{"formula": "Cu3Au-type Pd3Sn", "xc": "r2SCAN", "dω/dP of the highest-frequency phonon [cm-1/GPa]": 3.2, "−d ln ω_max/d ln V": 2.66, "minimum phonon Gruneisen parameter with a low-frequency cutoff of 50 cm-1": 2.66, "bulk modulus of elasticity [GPa]": 167}
{"formula": "orthorhombic DyAlO3", "xc": "r2SCAN", "dω/dP of the highest-frequency phonon [cm-1/GPa]": 5.5, "−d ln ω_max/d ln V": 1.58, "minimum phonon Gruneisen parameter with a low-frequency cutoff of 50 cm-1": -0.13, "bulk modulus of elasticity [GPa]": 212}